r2SCAN run on HfGeS [P4/nmm, no. 129] (remark: doubtful) finished: DOS within ~0.4 eV of E_F = 0.089 states/eV per atom